r2SCAN meta-GGA predicts that the orthorhombic Cu2SnTe3 (100) surface (space group Imm2, #44) (6.5 Å film) has a work function Φ of 4.9 eV.